DFT results

DFT-r2SCAN run on Pt5RhY2 (Pbam, #55) finished: bare conduction-electron plasma energy Ep = 4.54 eV, smallest principal Drude plasma energy ħω_p = 4.14 eV, energy of the lowest-lying plasmon = 13.01 eV, percentage of solar radiation absorbed by an opaque slab = 42 %, VLT (10 nm film) = 18 %, width of the hyperbolic region = 0.00 eV
r2SCAN+rVV10 run on C15H13ClN2O2S (P-1, #2) finished: heat of formation = -0.14 eV/atom
DFT-r2SCAN run on Ag6Ga8In (R-3, #148) finished: shear modulus = 12.6 GPa, tensile modulus = 35.7 GPa, Poisson's ratio (μ) = 0.42, crystal density = 7.97 g/cm3, bulk modulus B = 71.8 GPa, A^U = 2.2
DFT-r2SCAN run on Li4Hf3S8 (R-3m) finished: DOS effective mass md* of the conduction band = 1.5 m_0, Nc at 300 K = 4.4e+19 per cm³, energy separation between the two lowest conduction bands = 0.00 eV, hole effective mass = 0.86 m_0, density of states effective mass of holes = 2.0 m_0, Nv at 300 K = 7.2e+19 per cm³
r2SCAN+U+rVV10 run on Br6CaMnSn (P-31c, #163) finished: conduction-band effective mass = 0.74 m_0
DFT-r2SCAN run on TiMnCu4In2 (P4/mmm) finished: local magnetic moment on Ti = 0.23 μ_B, local magnetic moment on Mn = 4.01 μ_B
DFT-r2SCAN run on Dy2Ge2Mg (P4/mbm, #127) finished: mean imaginary part of the interband dielectric function from 800 to 2500 nm = 17
DFT-r2SCAN run on Pt6ScSn (P4/mmm, #123) finished: real part ε1 of the complex permittivity for 633 nm light = 3.4, Im(ε) at 633 nm = 29
DFT-r2SCAN run on La7Co2In2 (Cmmm) finished: imaginary part of the dielectric constant due to interband transitions at 0.5 eV = 60, imaginary part of the dielectric constant due to interband transitions at 0.75 eV = 33, imaginary part of the dielectric constant due to interband transitions at 1 eV = 30, imaginary part of the dielectric constant due to interband transitions at 1.25 eV = 25, imaginary part of the dielectric constant due to interband transitions at 1.5 eV = 23, imaginary part of the dielectric constant due to interband transitions at 2 eV = 19
DFT-r2SCAN run on FeGaRhZr (F-43m, #216) finished: heat of formation = -0.51 eV/atom
DFT-HSE06 run on Li4MnW3O12 (P2) finished: calculated bandgap energy = 2.80 eV
r2SCAN+U shifted to the HSE06 gap run on F6ScV (Fm-3m, #225) finished: direct-transition absorption onset at α = 10 × 10⁴ cm⁻¹ = 6.00 eV, linear absorption coefficient (direct transitions, 589 nm) = 0.00 per μm, ideal PCE at 0.5 μm absorber thickness (direct transitions only) = 0.3 %